First-principles data

| Formula | Space group | Case | Functional | Remark | Result |
|---|---|---|---|---|---|
| gaseous RuH(SiHCl2)(CO)3 | - | - | ωB97X-D3(BJ) | - | permanent dipole moment 3.54 D |
| β-Si3N4(0001) with 6.0 surface NH2 and 6.0 surface NH species per square nanometre | - | reaction N-Hf(NH2)(NMe2)2* + NH3 → N-Hf(NH2)2(NMe2)* + HNMe2 (co-reactant's ligand exchange; following N-H* + Hf(NMe2)4 → N-Hf(NMe2)3* + HNMe2 and then N-Hf(NMe2)3* + NH3 → N-Hf(NH2)(NMe2)2* + HNMe2; the grafted Hf is bonded to one NH and one NH2 of the surface), 1.50 nm² supercell | rev-vdW-DF2//r²SCAN+rVV10 | not checked against measurements | adsorption energy prior to reaction, negative for binding -0.52 eV; overall reaction energy, from separated reactants to separated products 0.26 eV; reaction energy from separated reactants to separated products, best site found 0.19 eV; reaction energy to the adsorbed product state, referenced to the separated reactants, before desorption -0.14 eV; energy required to desorb the gaseous product 0.40 eV |
| self-trapped holes (a peroxide at charge +2) in amorphous In-Ga-Zn oxide (In:Ga:Zn = 1:3:2) | - | on atoms within a few Å of an O site at the top of the valence band, originally bonded to Zn at 1.93 Å, Zn at 2.07 Å, In at 2.09 Å, Zn at 2.14 Å, Fermi level at the conduction band minimum, against the perfect film | HSE06 (relaxed in HSE06) | a learned potential made the glass; not checked against measurements, and a related check on crystals missed; one site in one model | E^f (q = +2) 4.44 eV; E^f (q = +1) 2.40 eV |
| monoclinic ZrO2 | P21/c | Rh on Zr's site, in its lowest form at each charge | r²SCAN | not checked against measurements | charge-state transition level (3-/1-) referenced to the VBM 3.29 eV; shift per unit pressure of the (-1/-3) defect level measured from the valence band edge, ET − EV 23 meV/GPa; pressure derivative of the (-1/-3) level depth below the conduction-band minimum -22 meV/GPa |
| interstitial O at the coincidence interface of Al-terminated θ-CuAl2(001) with two sheets of graphene | - | most stable interstitial site, one solute atom per 1.08 nm², matched at 3:20 surface cells, rotated by 15°, graphene strained by 3.5% and -0.4% | r²SCAN+rVV10 | not checked against measurements; an idealized interface, with no sites tried inside the graphene | ΔE for moving the solute from an interstitial site in bulk CuAl2 to the segregation site (negative = downhill) -0.52 eV |
| monoclinic HfO2 | P21/c | Si on Hf's site next to interstitial Cu, charge +3, C1 symmetry | PBEsol at r²SCAN's lattice | - | shortest Si–O bond length at the defect 1.671 Å |
| intermediate in the gas-phase ligand-exchange reaction MoF6 + BCl3 → MoClF5 + BCl2F | - | in the singlet state, with the new bonds and those yet to be cleaved | ωB97M-V//ωB97X-D3(BJ) | not checked against measurements | H(298 K) − ΣH(free reactants, 298 K) 39.1 kJ/mol |
| amorphous indium gallium zinc oxide with an atomic ratio of In:Ga:Zn = 4:2:3 | - | Zn atom (bonded to 5 O; to 4 O without the defect; 2.58 Å from the defect) at interstitial H (charge -1; as a hydroxyl; nearest metals Zn at 2.3 Å, Ga at 2.5 Å, Zn at 2.6 Å, In at 2.8 Å and Zn at 2.9 Å) | r²SCAN | not checked against measurements; a learned potential made the glass; it may ionize in a larger cell; metals trap two of the electrons, and in HSE06 such forms are almost never as stable as charge +1; includes a lasting rearrangement of the glass; without the cell's charged background, about 0.2 eV higher per unit of positive charge; with the core hole its sign may differ | initial-state Zn 1s core-level binding energy shift relative to the Zn average in the defect-free film -0.19 eV; initial-state zinc 1s core-electron binding energy minus that of the same atom without the defect -0.50 eV |
| the reaction Ni(iPr-dad)2(g) + SiH3N(CH3)2(g) → NiSi(s) + CH3NCH2(g) + 10/3 CH3CCH(g) + 2 CH3CN(g) + 2 HCN(g) + 22/3 H2(g) | - | iPr-dad: 1,4-diisopropyl-1,4-diazabutadiene | rev-vdW-DF2 | this method missed its lab check, putting depositions too far uphill | reaction energy (electronic) 13.87 eV; thermodynamic driving force as ΔG of reaction at 200 °C, each gas at 1 bar 1.97 eV; thermodynamic driving force as ΔG of reaction at 300 °C, each gas at 1 bar -0.09 eV; thermodynamic driving force as ΔG of reaction at 400 °C, each gas at 1 bar -2.16 eV |
| TiCl4/Al(C2H5)3 thermal ALD of Al3Ti (TiCl4 dosed first) on Al-terminated Al3Ti(110) | - | doses: 10 Pa for 2 s then 100 Pa for 10 s, with 5 s purges | a mean-field microkinetic model on r²SCAN+rVV10//rev-vdW-DF2 (worse than guessing on published processes) | this model missed its lab check; saturation is unsure, as dense layers rebuild the surface; no growth of Al3Ti, with solid TiC favoured; that may be false, as this functional puts deposition too far uphill; not yet steady | net growth per cycle (GPC) of Al at 100 °C 0.036 atoms/nm²; net growth per cycle (GPC) of Ti at 100 °C 0.10 atoms/nm² |
| reaction of adsorbed Ti(NH2)Br3 to give adsorbed Ti(HBr)(NH)Br2 on a slab of TiN(100) terminated by N/Ti | - | - | RPBE//rev-vdW-DF2 | - | activation energy (Ea) relative to the adsorbed reactant state 2.47 eV |
| gas-phase ion-pair formation e⁻ + 1,3-C4H6 → C2H3⁺ + C2H3⁻ + e⁻ | - | parent molecule: 1,3-butadiene | CCSD(T)//ωB97X-D3(BJ) | not checked against measurements | 0 K thermochemical threshold energy 12.86 eV |
| HF-induced Si-Si cleavage of the SiGe model cluster SiH2(OH)-Si(SiH3)2GeH3 in water | - | 3 additional explicit water molecules, 1 M etchant, associative mechanism | LC-ωPBE-D3(BJ)/SMD//B3LYP-D4 | this method missed its lab check; in ωB97M-V/SMD it lies below a neighboring minimum, so is no barrier from that side | relative Gibbs energy of the third transition state (hydrogen transfer, 25 °C, separated reactants = 0) 62.8 kJ/mol |
| one B atom on free-standing monolayer h-BN with a divacancy | - | permeation TS | r²SCAN+rVV10 | changing places with one of the sheet's atoms may be far easier | harmonic wavenumber ν̃ of the highest-frequency guest mode (rigid membrane) 1032 cm⁻¹; 2nd highest harmonic vibrational frequency of the guest (sheet fixed) 720 cm⁻¹; 3rd highest harmonic wavenumber of the guest with the sheet frozen 428 cm⁻¹ |
| methyl-terminated OSG (SiCOH) with Me/Si = 1.0 (Si22C22O33H66 cell) | - | reaction Si-CH3 + NH3 → Si-NH2 + CH4 of one molecule with one Si-CH3 bond, for one 1.84 Å Si–C bond selected for low transition-state energy, attacked Si coordinated by 3 O and 1 C, leaving C by 3 H and 1 Si, at 111°, 111° and 112° to the breaking bond | r²SCAN+rVV10 | this method missed its lab check on reaction energies; the glass is a bond-switching model | overall reaction energy from the separated molecule and glass to the reacted glass and gaseous by-product (negative if exothermic) -0.77 eV |
| Q³ α-cristobalite SiO2(101) surface (4.9 SiOH nm⁻²) | - | gain peak (mostly the antisymmetric deformation of CH3 bonded to O) in the infrared difference spectrum (after less before, reacting groups only, field normal to the surface, 20 cm-1 line width) of the step O-H* + Hf(MeCp)2Me(OMe) → O-Hf(MeCp)2(OMe)* + CH4, 1.6 nm² surface cell | r²SCAN+rVV10 | not checked against measurements; the product may have lower forms | per-cell gain in infrared absorption intensity, given as that of one equally tall line 7.1 km/mol |
| parallel bilayer of SnS2 on GaS midway between AbbA BcA and AbbA CaB stacking | - | stacking listed bottom to top, anions in uppercase, layers strained to a common in-plane lattice constant | optB86b-vdW | not checked against measurements | out-of-plane potential difference (top minus bottom, in vacuum) -34.7 mV |
| amorphous InGaZnO4 (a-InGaZnO4) | - | O atom (bonded to 2 In and 1 Ga; 3.48 Å from the defect) at interstitial H (charge -1; as H on metal; nearest metals Ga at 1.5 Å, Zn at 2.3 Å, Ga at 2.5 Å, Ga at 2.9 Å and Zn at 3.0 Å) | r²SCAN | such values missed their lab check; a learned potential made the glass; the structure isn't a minimum in HSE06; usually not the lowest form at this charge | oxygen-17 quadrupolar coupling C_Q 1.79 MHz; ηQ 0.39 |
| cubic SrTiO3 | Pm-3m | Ni on Ti's site | HSE | this charge state isn't settled | nearest-neighbour Ni–O distance, charge state 0 1.87 Å; nickel displacement from the lattice site in the 0 charge state 0.02 Å; nearest-neighbour Ni–O distance, charge state -2 2.04 Å; nickel displacement from the lattice site in the -2 charge state 0.00 Å; nearest-neighbour Ni–O distance, charge state -4 2.03 Å; nickel displacement from the lattice site in the -4 charge state 0.01 Å |
| amorphous indium gallium zinc oxide with an atomic ratio of In:Ga:Zn = 1:3:6 | - | O atom (neighbours Ga at 1.82 Å (which has 4 O), Zn at 1.95 Å (4 O), Zn at 1.99 Å (4 O); 2.77 Å from the defect) at an O vacancy (charge +2; the missing O was bonded to 1 In, 2 Ga and 1 Zn; nearest metals Zn at 2.3 Å, In at 2.6 Å, Ga at 2.8 Å, Ga at 2.9 Å and Ga at 3.1 Å), spectrum broadened by 1 eV, photon energies calibrated using the experimental ZnO peak | LAK with a full core hole on r²SCAN geometries | not checked against measurements; a learned potential made the glass | oxygen K-edge photoabsorption cross section at peak 1 of 2 1.04 Mb; O K-edge absorption cross section at the 2nd of 2 peaks 0.39 Mb |
| gas-phase abstraction Ir(MeCp)(cod) + CH3 → Ir(cyclo[CH2CH2CHCHCH2CHCHCH])(MeCp) + CH4 | - | cod: 1,5-cyclooctadiene | PBE0-D3(BJ)//ωB97X-D3(BJ) | the same calculation in ωB97M-V missed its lab check on transition metals' reaction enthalpies | ΔH_rxn at 298 K -58.3 kJ/mol |
| interstitial B at the (112)[1-10] symmetric tilt grain boundary in C11b WSi2 | - | one solute atom per 0.82 nm² | RPBE | not checked against measurements | ΔW_sep per solute atom (Rice-Wang), as-cleaved solute site, negative for embrittlement -0.03 eV |
| gas-phase dissociation In(C5Me5)Me⁻ (rearranged) → InMe + C5Me5⁻ | - | - | ωB97M-V//ωB97X-D3(BJ) | not checked against measurements; a structure keeps a stray imaginary mode | fragmentation energy at 0 K 1.33 eV |
| the gas-phase dissociation SnEtCl3 → SnEtCl2 + Cl | - | - | PBE0-D3(BJ)//ωB97X-D3(BJ) | not checked against measurements | bond dissociation energy (BDE) at 0 K 3.68 eV |
| GaN | - | indium at the gallium position, defect charge q = 0, n_def = 1 × 10^20 cm^-3, orientation-averaged | HSE06 (partly with r²SCAN force constants) + T-matrix and Boltzmann transport | the same calculation in r2SCAN missed its lab check | κ_lat at room temperature with the defects modeled as pure mass disorder 173 W/m·K; κL (300 K, defect IFC perturbation only) 201 W/m·K |
| gas-phase dissociation InBr3(OMe2)⁻ (in loosely held pieces) → InBr3⁻ + Me2O | - | - | ωB97M-V//ωB97X-D3(BJ) | not checked against measurements | fragmentation energy at 0 K 0.21 eV |
| H-capped silicon (100)-(2×1) surface, one H on each atom of the dimers | - | reaction Si-H* + HfCp2Cl2 → Si-Cl* + HfH(C5H5)2Cl (HfCp2Cl2 = dichlorobis(cyclopentadienyl)hafnium), surface cell area 1.18 nm² | r²SCAN+rVV10 | this method missed its lab check on barriers | activation barrier from the adsorbed state 1.36 eV; transition-state energy relative to the separated reactants 0.81 eV |
| N2H4 adsorbed on H-terminated 4H-SiC(0001), with one H on each top Si atom | - | adsorbed without dissociation, 1.02/nm² | rev-vdW-DF2//r²SCAN+rVV10 | not checked against measurements | adsorption energy E_ads (negative = exothermic) -0.18 eV |
| gas-phase addition of CH3OH to MoOCl3 to form Mo(CH3O)(OH)Cl3 | - | - | CCSD(T)//ωB97X-D3(BJ) | not checked against measurements | ΔH_rxn at 298 K -17.3 kJ/mol |
| an O vacancy near the interface of amorphous Al2O3 on amorphous In3GaZn2O8 | - | 2.6 Å into the amorphous In3GaZn2O8 from interface 1, at a site bonded to 3 In + 1 Zn | r²SCAN | one site in one model; a metastable level in HSE06; the glass itself may hold the carrier; not converged with the cell's size; the same calculation in HSE06 missed its lab check | (+1/0) charge transition level above the VBM of amorphous In3GaZn2O8 1.12 eV |
| gas-phase ScF3 fragmenting into ScF2 and atomic fluorine | - | - | r²SCAN-D4//ωB97X-D3(BJ) | not checked against measurements | bond dissociation energy (BDE) at 0 K 6.78 eV |
| the Σ61 (650)[001] symmetric tilt grain boundary in fcc Al | - | - | GGA-PBEsol | not checked against measurements | work of separation, W_sep 2.01 J/m2 |